{"compound": "bixbyite In₂O₃", "space_group": "No. 206", "system": "Mo-for-In substitution (MoIn), C2-symmetric In site, charge +2, 1 unpaired electron", "method": "DFT (PBEsol)", "distance from Mo to O (the 2 nearest O) [Å]": 1.88, "distance from Mo to O (the 3rd to 4th nearest O) [Å]": 1.94, "distance from Mo to O (the 5th to 6th nearest O) [Å]": 2.18}